DFT results

orthorhombic Cu2Cd3O5 (No. 71) / r2SCAN+U / formation enthalpy -1.0 eV per atom
triclinic Ag3NiNbO5 (No. 2) / r2SCAN+U / calculated density 6.76 g/cm3 / E_hull (compound itself excluded from the hull) 7 meV per atom
cubic Cu3B7O13Br boracite / r²SCAN / magnetic moment per atom 0.0 μB/atom
Co2NiB2 (C2/m) / r²SCAN / magnetic moment per atom 0.0 μB/atom
cubic Cd4AlPTe4 (No. 216) / r2SCAN+rVV10 / formation enthalpy -0.3 eV per atom
trigonal Tl2SnS2 (10-13) (No. 164) / PBEsol / workfunction 3.8 eV
rhombohedral Ac4AgGeP3 (21-31) (No. 160) / r2SCAN+rVV10 / surface formation energy 0.8 J/m^2
hexagonal Nb16CrAl7C8 (No. 187) / PBEsol / K_0 179 GPa
Sc2SnSiSe6 (P-1) / r2SCAN+rVV10 / V/N 27 Å3/atom
orthorhombic NaNi3O6 (No. 25) / r2SCAN+U+rVV10 (remark: the magnetic order is undecided) / maximum local magnetic moment 0.92 μ_B / saturation magnetic polarisation J_s 0.00 T / energy by which FM order is favored over the best competing order 0.0 meV per magnetic atom
monoclinic Nb8C (No. 12) / r²SCAN / formation enthalpy -0.1 eV per atom
orthorhombic CrBrCl2 (No. 63) / r²SCAN / calculated density 3.10 g/cm3 / E_hull (compound itself excluded from the hull) 30 meV per atom / atomisation energy per atom 3.21 eV per atom
monoclinic NaCd4BiAs4 (No. 10) / r2SCAN+rVV10 / formation enthalpy -0.2 eV per atom
Cs2LaF5 (Pnma) / HSE06 / HSE06 integrated intensity of the strongest infrared band 314 km/mol per formula unit / total IR intensity per unit volume (HSE06) 9.68 km/mol per Å³ / HSE06 IR intensity ratio I_max/ΣI 18 % / highest Γ-point phonon frequency without LO–TO splitting (HSE06) 406 cm^-1
tetragonal Mn2FeIr (No. 123) / r²SCAN (remark: the magnetic order is undecided) / maximum local magnetic moment 3.67 μ_B / saturation magnetic polarisation J_s 0.57 T / absolute DOS spin polarization at E_F 64 % / energy by which FM order is favored over the best competing order -203 meV per magnetic atom
MnSi2B2O8 (P21/c) / r2SCAN+U (remark: the magnetic order is undecided) / magnetic moment per atom 0.0 μB/atom
monoclinic ScInSb2 (No. 6) / r2SCAN+rVV10 / V/N 30 Å3/atom
tetragonal Li4Mn9Fe2GeO16 (No. 115) / r2SCAN+U (remark: the magnetic order is undecided) / maximum local magnetic moment 3.94 μ_B / saturation magnetic polarisation J_s 0.74 T / energy by which FM order is favored over the best competing order -179 meV per magnetic atom
orthorhombic AcBiThO6 (No. 44) / r²SCAN / magnetic moment per atom 0.0 μB/atom
monoclinic Rb4WS5 (No. 11) / r²SCAN / formation enthalpy -1.2 eV per atom
tetragonal CuMgFeO3 (No. 129) / r2SCAN+U / maximum local magnetic moment 3.45 μ_B / saturation magnetic polarisation J_s 0.00 T / absolute DOS spin polarization at E_F 0.00 % / energy by which FM order is favored over the best competing order -27 meV per magnetic atom
monoclinic SrO2 (No. 5) / a fit to the RPA's screening (on r2SCAN's bands) / inverse screening length μ 1.34 Å⁻¹
Ti2NbAl2 (Imm2) / r²SCAN / V/N 17 Å3/atom
rhombohedral NiAl3Ge (No. 160) / r²SCAN / V/N 16 Å3/atom